Computed values

formula  system  method  remark  Hf 4f7/2 core-level shift with respect to the substrate line [eV]
bare monoclinic HfO2(001)  surface Hf atom (bonded to 4 O, and to N of the adsorbate; 0.8 Å below the adsorbate-free surface's top heavy atom) beside intact adsorbed HfCp(NMe2)3, coverage 0.95 per nm²  PBEsol ΔSCF on r2SCAN+rVV10 geometries  its lab check passed, but had no case like this; the surface is metastable, as it has a lower form; partly dissociated, with a bond stretched by over 18%; a bond of the surface opens; less sure, as electrons probably drifted into a level that the hole pulls down; less sure for a transition metal in a compound  -0.09